DFT results

Compound  Space group  System  Method  Remark  Result
gas-phase reaction Mo(iPrCp)2H2 + NH3 → Mo(iPrCp)H2(NH2) + iPrCpH  -  -  CCSD(T)//PBE0-D3(BJ)  not checked against measurements  ΔH_rxn at 298 K 233.5 kJ/mol
non-crystalline Al2O3 carrying 7.2 OH per nm² of surface  -  Si atom (bonded to H and 3 N) of intact adsorbed SiH(NMe2)3, coverage 0.90 per nm²  r2SCAN ΔSCF on r2SCAN+rVV10 geometries  not checked against measurements; one small patch, and a learned potential made the glass; the surface is metastable, as it has a lower form  core-level Si 2p3/2 binding-energy shift (relative to Si bonded to H and 3 N in gaseous SiH(NMe2)3) 0.89 eV; initial-state part of the Si 2p3/2 shift (relative to Si bonded to H and 3 N in gaseous SiH(NMe2)3) 1.76 eV; final-state (screening) part of the Si 2p3/2 shift (relative to Si bonded to H and 3 N in gaseous SiH(NMe2)3) -0.87 eV
isolated neutral Ar–Tc diatomic system  -  lowest electronic state found, relative to the separate atoms  scalar-relativistic CCSD(T)  not checked against measurements  E_int at R = 0.3 Å 5500.3 eV; E_int at R = 0.35 Å 3831.5 eV; E_int at R = 0.4 Å 2663.7 eV; E_int at R = 0.45 Å 1904.0 eV; E_int at R = 0.5 Å 1403.7 eV; E_int at R = 0.6 Å 812.6 eV
Pd3In  Pm-3m  r2SCAN structure  r2SCAN  -  ⟨v_F⟩ 5.94 ×10⁵ m/s
amorphous InGaZnO4 quenched at 270 K/ps  -  O atom (bonded to 2 In and 1 Zn; 3.21 Å from the defect) at an O vacancy (charge +2; the missing O was bonded to 2 In and 1 Ga; nearest metals Ga at 2.1 Å, In at 2.4 Å, In at 2.8 Å, Ga at 3.5 Å and In at 3.8 Å)  HSE06 on r2SCAN geometries  such values missed their lab check; a learned potential made the glass; includes a lasting rearrangement of the glass; the sign means little, as η is near 1  ¹⁷O quadrupolar coupling constant C_Q 5.86 MHz
Si2N2O  Cmc21  vacancy of Si, net spin 1 μB at charge -1 and 0 μB at charge -2, in a metastable form at charge -2  HISS  one charge is never the lowest (negative U); such values missed their lab check  full width at half maximum of the emission band at 0 K for electron capture at charge -1 0.75 eV; spectral width of the emission at T = 0 K (h⁺ capture, initial q = -2) 0.73 eV
gaseous SiCl3(NH2)⁻  -  doublet, anion of: aminotrichlorosilane  ωB97X-D3(BJ)  -  Hirshfeld charge q(Si) 0.17 e; lowest Cl Hirshfeld atomic charge -0.35 e; most positive Cl net atomic charge by Hirshfeld partitioning -0.28 e; Hirshfeld partial charge on the amido ligand -0.18 e; Hirshfeld spin population on the Si atom 0.57; lowest Hirshfeld spin population among the chlorine atoms 0.07
fluorinated bixbyite In2O3(111), with 3.4 F per nm²  -  reaction In* + 3 F* + 3 HCl(g) → In vacancy + InCl3(g) + 3 HF(g) at a top In atom (originally bonded to 3 O and 3 F), 1.78 nm² cell  HSE06-D3(BJ)//r2SCAN+rVV10  r2SCAN+rVV10 missed its lab check on which materials etch  overall energy of reaction per atom etched 4.07 eV